ordered Hf0.5Ti0.5Ge0.5Si1.5 (C2, monoclinic), +1.2% biaxial strain in the (001) plane by DFT (PBE) -> atomic volume 16.0 Å3/atom